First-principles data

Task: estimate the ωB97M-V//r2SCAN+rVV10 result for H2O adsorbed on a full inhibitor layer of bis(dimethylamino)dimethylsilane (bound by SiMe2(NMe2)2 + H* → SiC4H12N* + C2H7N; 2.1 per nm²) on amorphous SiO2 with 4.1×10¹⁴ OH/cm² (1.45 nm² supercell) (remark: r2SCAN+rVV10 missed its lab check on layers' densities and losses; one patch of a glass that a learned potential made; the slab has a lower form).
Answer: molecular adsorption energy (negative if bound) -0.57 eV